Crystal; Case; Functional; Remark; Onset of the O K-edge absorption (where the cross-section reaches 0.25 Mb) [eV]; Centroid of the O K-edge absorption (over 528 to 548 eV) [eV]; Peak energy of the O K-edge absorption (the only peak) [eV]
a-InGaZnO₄ model prepared by cooling at 3 K/ps; "O atom (neighbours Ga at 1.83 Å (which has 4 O), Zn at 1.89 Å (4 O), Ga at 2.00 Å (4 O), In at 2.65 Å (6 O); 2.06 Å from the defect) at an O vacancy (charge +2; the missing O was bonded to 2 Ga and 1 Zn; nearest metals Ga at 1.9 Å, Zn at 1.9 Å, Ga at 2.0 Å, Zn at 3.2 Å and Zn at 3.3 Å), broadened by 1 eV, energy scale aligned to the experimental peak of ZnO"; LAK with a full core hole on r2SCAN geometries; "such values missed their lab check; a learned potential made the glass"; 532.42; 538.55; 534.4